| compound | symmetry | system | functional | Q_Bader(Sn), q = +1 [e] |
|---|---|---|---|---|
| Al2SbAs | P-4m2, no. 115 | Sn_Al defect, ordered alloy | r²SCAN+rVV10 | 0.63 |